Simulation summary

Compound & Symmetry & System & Functional & Remark & Result \\
\hline
Zn2Co3O8 & P4332 & interstitial O & r²SCAN & - & binding energy of one added O atom -1.25 eV; volume that one added O atom takes up 6.8 Å³; change of the cell's net moment with one O atom added 0.00 μB; size of the change of volume on adding one O atom 6.77 Å³ \\
CdO (cadmium monoxide) & Fm-3m & O self-interstitial (O_i) & r²SCAN & - & binding energy of one added O atom -1.55 eV; volume that one added O atom takes up 13.9 Å³; change of the cell's net moment with one O atom added 0.00 μB \\
Fe3O2(O2)3 & R-3m & O self-interstitial (O_i) & r2SCAN+U & - & binding energy of one added O atom -0.88 eV; volume that one added O atom takes up 3.3 Å³; change of the cell's net moment with one O atom added 2 μB; size of the change of volume on adding one O atom 3.28 Å³ \\
Ba6ZnHf(BO3)6 & R-3 & O self-interstitial (O_i) & r²SCAN & - & binding energy of one added O atom -0.78 eV; volume that one added O atom takes up 19.9 Å³; change of the cell's net moment with one O atom added 0.00 μB \\
Mo2C (molybdenum hemicarbide) & Pbcn & O at an interstitial site (O_i) & r²SCAN & - & binding energy of one added O atom 0.50 eV; volume that one added O atom takes up 4.8 Å³; change of the cell's net moment with one O atom added 0.00 μB \\
NiPtSi2 & P2_1/m & O at an interstitial site (O_i) & r²SCAN & - & binding energy of one added O atom 0.94 eV; volume that one added O atom takes up 10.8 Å³; change of the cell's net moment with one O atom added 0.00 μB \\
Ti3GaC2 & P63/mmc & interstitial O & LDA & - & binding energy of one added O atom 3.22 eV; volume that one added O atom takes up 10.3 Å³; change of the cell's net moment with one O atom added 0.00 μB \\
Ni2Pd & I4/mmm & O at an interstitial site (O_i) & r²SCAN & - & binding energy of one added O atom 0.54 eV; volume that one added O atom takes up 12.0 Å³; change of the cell's net moment with one O atom added 0.96 μB \\
InGaO2 & R-3m & O self-interstitial (O_i) & r²SCAN & - & binding energy of one added O atom 1.32 eV; volume that one added O atom takes up 8.1 Å³; change of the cell's net moment with one O atom added 0.00 μB \\
Sc2Zn3Ga3 & Pmmm & O at an interstitial site (O_i) & r²SCAN & - & binding energy of one added O atom 2.90 eV; volume that one added O atom takes up 8.7 Å³; change of the cell's net moment with one O atom added 0.00 μB \\
Fe2B2O5 (iron(II) pyroborate) & P-1 & O self-interstitial (O_i) & r2SCAN+U & - & binding energy of one added O atom 1.48 eV; volume that one added O atom takes up -6.6 Å³; change of the cell's net moment with one O atom added 2 μB \\
Gd3AlO6 & Cmc21 & interstitial O & r²SCAN & - & binding energy of one added O atom -0.96 eV; volume that one added O atom takes up 8.8 Å³; change of the cell's net moment with one O atom added 0.00 μB \\
Ba2Pd9Sb3 & C2/c & O at an interstitial site (O_i) & r²SCAN & - & binding energy of one added O atom 1.65 eV; volume that one added O atom takes up 10.8 Å³; change of the cell's net moment with one O atom added 0.00 μB \\
CoPt2 & I4_1/amd & O at an interstitial site (O_i) & r²SCAN & - & binding energy of one added O atom 0.12 eV; volume that one added O atom takes up 11.3 Å³; change of the cell's net moment with one O atom added -0.22 μB \\
Ga4SnSb2Te & I-42m & O at an interstitial site (O_i) & r2SCAN+rVV10 & with the framework broken & binding energy of one added O atom 1.61 eV \\
Sc3SeS2 & Immm & O at an interstitial site (O_i) & r²SCAN & - & binding energy of one added O atom 3.60 eV; volume that one added O atom takes up 18.4 Å³; change of the cell's net moment with one O atom added 0.00 μB \\
Ruddlesden-Popper Sr3Fe2O6 & - & O self-interstitial (O_i) & r2SCAN+U & may include the filling of a band & binding energy of one added O atom 0.30 eV \\
Sc5HfN4 & C2/m & interstitial O & r²SCAN & - & binding energy of one added O atom 6.98 eV; volume that one added O atom takes up -3.2 Å³; change of the cell's net moment with one O atom added 0.00 μB \\
Ag17In9 & Cm & O at an interstitial site (O_i) & r²SCAN & - & binding energy of one added O atom 1.69 eV; volume that one added O atom takes up 8.8 Å³; change of the cell's net moment with one O atom added 0.00 μB \\
Zr10Si3Sb3 & P-62m & interstitial O & r²SCAN & - & binding energy of one added O atom 5.57 eV; volume that one added O atom takes up -6.0 Å³ \\
Fe2Pd & Fd-3m & O at an interstitial site (O_i) & r²SCAN & - & binding energy of one added O atom 0.16 eV; volume that one added O atom takes up 12.1 Å³; change of the cell's net moment with one O atom added 1.26 μB \\
TaNb2B4 & Immm & interstitial O & r²SCAN & - & binding energy of one added O atom -0.27 eV; volume that one added O atom takes up 10.0 Å³; change of the cell's net moment with one O atom added 0.00 μB \\
rocksalt chromium(III) nitride & - & O at an interstitial site (O_i) & r²SCAN & - & binding energy of one added O atom -1.73 eV; volume that one added O atom takes up 10.8 Å³; change of the cell's net moment with one O atom added 0.00 μB \\
ScMgAl2 & P4/mmm & O at an interstitial site (O_i) & r²SCAN & - & binding energy of one added O atom 3.82 eV; volume that one added O atom takes up 5.0 Å³; change of the cell's net moment with one O atom added 0.00 μB \\
Lu2O3 (lutetium(III) oxide) & Ia-3 & O self-interstitial (O_i) & r²SCAN & - & binding energy of one added O atom -1.05 eV; volume that one added O atom takes up 7.5 Å³; change of the cell's net moment with one O atom added 0.00 μB \\
YHfN2 & R-3m & O at an interstitial site (O_i) & r²SCAN & - & binding energy of one added O atom 1.81 eV; volume that one added O atom takes up 12.4 Å³; change of the cell's net moment with one O atom added 0.00 μB \\
Hf3Zn3N & Fd-3m & O at an interstitial site (O_i) & r²SCAN & - & binding energy of one added O atom 5.04 eV; volume that one added O atom takes up 0.8 Å³; change of the cell's net moment with one O atom added 0.62 μB \\
FeSb2O4 & P4_2/mbc & O self-interstitial (O_i) & r2SCAN+U & - & binding energy of one added O atom 1.27 eV; volume that one added O atom takes up -11.1 Å³; change of the cell's net moment with one O atom added 2 μB; size of the change of volume on adding one O atom 11.06 Å³ \\
Sc5As4Te & Immm & O at an interstitial site (O_i) & LDA & - & binding energy of one added O atom 2.44 eV; volume that one added O atom takes up 10.9 Å³; change of the cell's net moment with one O atom added 0.00 μB \\
cubic SrTaO3 & - & O self-interstitial (O_i) & r²SCAN & - & binding energy of one added O atom 4.33 eV; volume that one added O atom takes up -4.6 Å³; change of the cell's net moment with one O atom added 0.00 μB \\
Bi2NiMnO6 (bismuth nickel manganese oxide) & C2/c & O self-interstitial (O_i) & r2SCAN+U & - & binding energy of one added O atom -1.13 eV; volume that one added O atom takes up 11.5 Å³; change of the cell's net moment with one O atom added 0.00 μB; size of the change of volume on adding one O atom 11.51 Å³ \\
Zr5Ga2C3 & R-3m & O at an interstitial site (O_i) & r²SCAN & with the framework broken & binding energy of one added O atom 3.82 eV \\